Calculated properties

compound, symmetry, system, functional, remark, residual resistivity ρ_↑ of the spin channel parallel to the initial magnetic moments [μΩ cm], ρ0↓ (↓ = spin antiparallel to the starting moments) [μΩ cm]
V3Si, No. 223, "random vacancies on the Si sublattice, 6.2 per 100 lattice sites, or 25% of the Si sites, begun with parallel moments, atoms at rest, averaged over directions", LDA + Kubo-Greenwood on PBEsol geometries, "may be somewhat high, as the method gives the perfect crystal a resistivity too; many defects may have changed form on relaxing", 190, 190